Simulation summary

compound & space group & case & functional & remark & net spin moment of the cell [μB] & largest spin moment on one atom [μB] \\
\hline
Cd₃SSeTe & P3m1 & Bi atom occupying a Te lattice site, 1 in every 4, with -1.5% equibiaxial strain parallel to (0001) in the ordered crystal's frame & r2SCAN+rVV10 & doubtful: the moment doesn't fit the electron count, so bands are partly filled on this k-mesh & 0.667 & 0.203 \\